five-coordinate site of α-AlF<sub>3</sub>(01-12), top Al atom (originally bonded to 5 F) carrying 3 C2H5 (the surface has 3 F fewer), periodic surface cell, 1.92 nm² in area / r²SCAN+rVV10 (remark: a state may be metastable) / Bader charge of the Al atom: 2.40 e / total Bader charge of the ligands: -2.21 e / outward displacement of the Al atom: 3.39 Å / length of the Al atom's shortest bond to the surface: 1.80 Å / number of the Al atom's remaining bonds to the surface: 1